First-principles data

According to DFT (r2SCAN), BaW₂O₆ (111̄) (space group C2/m, no. 12) has an IP of 4.87 eV.
According to r²SCAN+rVV10, Si₂Se (001) (space group P2₁2₁2, no. 18) has an IP of 4.74 eV.
According to DFT (r2SCAN), BaCu₂S₂ (001) (space group I4₁/amd, no. 141) has an IP of 4.16 eV.
According to DFT (r2SCAN), Sr₆MgZr(BO₃)₆ (32̄1̄2) (space group R3̄, no. 148) has an IP of 5.89 eV.